DFT results

The Cu<sub>i</sub>-C<sub>O</sub> complex in monoclinic HfO<sub>2</sub> (No. 14) (charge 0, spin 1/2, on the O site with 4 Hf at a mean 2.20 Å, about C1 symmetry, nucleus: Cu with 1 C at 1.87 Å, 2 O at 1.91 to 1.98 Å and 3 Hf at 2.59 to 2.72 Å, part of the defect, 1.87 Å from the atom with the most spin) was studied in DD-PBE0 on HSE06 geometries (remark: not checked against measurements; the sign means little, as η is near 1), where its nuclear quadrupole coupling constant e²qQ/h of ⁶³Cu equals 47.9 MHz.